With PBE, we obtain for Ba$_{2}$LaTaO$_{6}$ [C2/m, No. 12] an average distance from the La site to its 6 nearest neighbors of 2.398 Å.